Calculated properties

[optB88-vdW//r2SCAN+rVV10] bare ruthenium(0001), reaction MoCl5 → MoCl4* + Cl* at a full inhibitor layer of bis(dimethylamino)dimethylsilane (bound by SiMe2(NMe2)2 → SiC6H17N2* + ½ H2; 1.9 per nm²), 1.57 nm² cell (remark: not checked against measurements; the inhibitors move aside, over an unknown barrier): reaction energy to the adsorbed products, relative to the separated reactants = -3.97 eV